Simulation summary

## 1T-TiSe2 (P-3m1), at 4.5 GPa
LDA (VWN) results
average DOS within approximately ±0.2 eV of the Fermi level: 0.328 states/eV per atom
⟨v_F⟩: 4.740 10⁵ m/s

## GeCrTe3, sheet, +1% biaxial strain in its plane
r2SCAN meta-GGA results
maximum local spin moment: 3.042 μB

## Rb2NaScF6 (Fm-3m)
DFT-LDA results
volume per atom: 14.7 Å³ per atom

## GeSi5C5Sn (#146), +2% biaxial strain parallel to (0001), zero out-of-plane strain
MS2 results
hole effective mass (harmonic mean over directions): 0.624 m0
total energy per atom referenced to zero strain: 14.15 meV/atom
avg. in-plane stress (+ = tension): 8.919 GPa

## ZrVSe2Te2, two-dimensional (2D) nanosheet
HSEsol results
computed band gap: 0.00 eV

## HgZnS2 (R3m)
SevenNet-l3i5+D3(BJ) (machine-learned potential) results
ΔE_f: -0.51 eV per atom

## ScIn2GaN4 (#8)
PET-MAD-S 1.6+D3(BJ) (machine-learned potential) results
volume per atom: 14.1 Å³ per atom

## Cd2SSe (P63mc)
DFT (PBE) results
computed direct gap E_g,dir: 0.633 eV

## Os2P2NF (#7)
HSE06@PBE results
computed direct gap E_g,dir: 1.153 eV

## MgCuAsCl (#119)
DFT (PBE) results
ΔE_f: -0.46 eV per atom

## FeB-type YNi, under biaxial strain of +1.6% in the (001) plane
DFT (PBEsol) results
distance from Y to its farthest first-shell neighbor: 2.901 Å
out-of-plane strain ε_⊥ for the (001) orientation: -1.863 %

## SiGe (#12), +1.5% biaxial strain parallel to (100), zero out-of-plane strain
DFT (PBE) results
remark: doubtful
electron band mass: 0.10 m0

## LiCoAs (#129)
SevenNet-l3i5 (machine-learned potential) results
volume per atom: 14.4 Å³ per atom

## Ni2InSb (#71), at 2 GPa
PET-OMat-S (machine-learned potential) results
lowest zone-centre optic mode frequency (negative when imaginary): 63.80 cm^-1

## Nb2SnO6 (#164)
GW (G0W0 from PBE) results
computed direct gap E_g,dir: 2.164 eV

## Ni3Fe (#59)
DFT (PBEsol) results
net magnetic moment μ: 1.12 μB/atom
observed: Ni3Fe (Cu3Au type, Pm-3m): saturation moment per atom = 1.2 μB (ordered, approximate)

## K4CoO3 (#9)
PBE+U results
lattice parameter along the a axis: 12.50 Å
b: 6.383 Å
c lattice constant: 9.398 Å
interaxial angle β in the conventional cell: 115.4 degrees

## SrAl2SnO6 (#121)
r2SCAN meta-GGA results
hole effective mass (harmonic mean over directions): 1.266 m0

## InGaNSb (#160)
PET-OMat-S (machine-learned potential) results
remark: without LO-TO splitting
highest-frequency Γ mode without LO–TO splitting: 505 cm^-1

## Ni4GeSi3 (#146), under biaxial strain of +1% in the (0001) plane
MACE-MPA-0 (machine-learned potential) results
volume per atom: 11.8 Å³ per atom

## zirconium(IV) telluride, two-dimensional (2D) nanosheet
HSE06 hybrid DFT results
remark: doubtful: this k-mesh is coarse for a metal
WF: 4.83 eV

## WZrS3Se (#156)
rev-vdW-DF2 results
volume per atom: 20.8 Å³ per atom

## NaBiTeSe (#156), P3m1 site ordering, fraction of unlike pairs = 67%
DFT-LDA results
remark: doubtful: it includes the strain energy of another functional's geometry
E − E(P3m1 order, 33% unlike pairs): -11.77 meV/atom

## Pb2TiZrO6 (P4/mcc)
PBE0 results
computed band gap: 3.91 eV

## TaNbC2 (#174)
DFT (PBE) results
lattice parameter along the a axis: 5.309 Å
c lattice constant: 6.030 Å
volumetric mass density: 10.08 g/cm³
average nearest-neighbor distance ⟨d_NN⟩: 2.167 Å
shortest C–X distance (X in the first shell): 2.145 Å
distance from C to its farthest first-shell neighbor: 2.223 Å

## Sc3InN4 (Pm-3m)
PET-MAD-S 1.6 (machine-learned potential) results
remark: without LO-TO splitting
highest-frequency Γ mode without LO–TO splitting: 528 cm^-1

## RuCuAl4 (P4/mmm)
MACE-MPA-0 (machine-learned potential) results
volume per atom: 16.6 Å³ per atom

## WMoSe4 (#187), ε_[0001] = -2.25%, uniaxial
PBE+D3(BJ) results
volume per atom: 19.4 Å³ per atom

## SnMoS4 (P-6m2)
DFT-LDA results
volume per atom: 18.7 Å³ per atom

## TaW5 (#10)
DFT-LDA results
ΔE_f: -0.06 eV per atom

## LiBSiO4 (I-4)
r2SCAN meta-GGA results
computed band gap: 7.20 eV

## MoReS4 (#164), at 2 GPa
r2SCAN+rVV10 results
average DOS within approximately ±0.4 eV of the Fermi level: 0.416 states/eV per atom